First-principles data

tetragonal Pd8Ge (I4/mmm) by r²SCAN+rVV10 -> near-Fermi-level density of states (DOS, window half-width ≈ 0.2 eV) 1.061 states/eV per atom
MgZnSe2 (P4/mmm) by r2SCAN meta-GGA -> near-Fermi-level density of states (DOS, window half-width ≈ 0.2 eV) 0.238 states/eV per atom, avg. Fermi velocity v_F 2.750 10⁵ m/s
Hf2Sn (I4/mcm) by OFR2 (remark: doubtful) -> near-Fermi-level density of states (DOS, window half-width ≈ 0.2 eV) 0.343 states/eV per atom
orthorhombic EuZnIn (Imm2), (001)-plane biaxial strain: -0.8% by DFT (PBEsol) (remark: doubtful) -> near-Fermi-level density of states (DOS, window half-width ≈ 0.2 eV) 1.710 states/eV per atom
L12-ordered CoPt3, +1.5% [110] uniaxial strain, lateral dimensions fixed by BEEF-vdW (remark: doubtful) -> near-Fermi-level density of states (DOS, window half-width ≈ 0.2 eV) 1.396 states/eV per atom, avg. Fermi velocity v_F 3.024 10⁵ m/s, spin polarization ratio near the Fermi energy -40.72 %, strain-induced change in total energy 3.197 meV atom⁻¹
tetragonal La2PdMgSb2O2 (P-4m2) by DFT (PBEsol) -> near-Fermi-level density of states (DOS, window half-width ≈ 0.2 eV) 0.328 states/eV per atom
orthorhombic HfZrZnCuSn4 (Pmm2) by DFT (PBEsol) -> near-Fermi-level density of states (DOS, window half-width ≈ 0.2 eV) 0.220 states/eV per atom
tetragonal Sr4Au3Sb (I4/mmm), (001)-plane biaxial strain: +2% by BLYP -> near-Fermi-level density of states (DOS, window half-width ≈ 0.2 eV) 0.579 states/eV per atom
tetragonal La2HfRh4Ge3 (P-4m2), (100)-plane biaxial strain: +1% by r2SCAN meta-GGA -> near-Fermi-level density of states (DOS, window half-width ≈ 0.2 eV) 0.491 states/eV per atom, strain-induced change in total energy 2.121 meV atom⁻¹, ⟨σ_∥⟩ (tension positive) 1.744 GPa
cubic Li3Sn (Fm-3m) by OFR2 -> near-Fermi-level density of states (DOS, window half-width ≈ 0.2 eV) 0.331 states/eV per atom, avg. Fermi velocity v_F 7.981 10⁵ m/s
Ca3LaSe4 (Cmmm) by HSE06 hybrid DFT -> near-Fermi-level density of states (DOS, window half-width ≈ 0.2 eV) 0.230 states/eV per atom
hexagonal LiB (P63/mmc), using the RhB cell parameters by DFT (PBEsol) -> near-Fermi-level density of states (DOS, window half-width ≈ 0.2 eV) 0.548 states/eV per atom, avg. Fermi velocity v_F 5.480 10⁵ m/s